First-principles data

Formula  Space group  Method  Volume [Å³ per atom]
La2Zn4AlGe3  P-4m2  DFT-r2SCAN  19.7
Rb3KF4  Pm-3m  DFT-r2SCAN  21.6